First-principles data

Q: What does GFN1-xTB (tight binding) give for Ga$_4$PAs$_2$Sb [P3m1]?
A: The volume is 24.8 Å³ per atom.

Task: estimate the DFT (PBEsol) result for TiRuPb [P-62m] (2 GPa).
Answer: volume 17.9 Å³ per atom

Task: estimate the SevenNet-l3i5 (machine-learned potential) result for SrFeCO2 [P4/mmm] (-1.2% biaxial strain in the (100) plane).
Answer: volume 12.1 Å³ per atom

Task: estimate the DFT (PBEsol) result for NaLiB$_2$Br$_8$ [Amm2].
Answer: volume 31.5 Å³ per atom

Q: What does r2SCAN meta-GGA give for NaAuRe2O8 [I-4] (at 4.5 GPa)?
A: The volume is 12.8 Å³ per atom.

Q: What does DFT-LDA give for YCuTe2 [P3m1] (-1.2% biaxial strain in the (10-10) plane)?
A: The volume is 26.2 Å³ per atom.

Task: estimate the DFT-LDA result for BiSbS$_3$ [Immm] (remark: doubtful: it relaxed to a cell whose proportions differ from the given one's by over 8%).
Answer: volume 23.6 Å³ per atom

Task: estimate the CHGNet 0.3.0 (machine-learned potential) result for HZO [P2$_1$/c] ((001) in-plane biaxial strain of +1.5%).
Answer: volume 13.2 Å³ per atom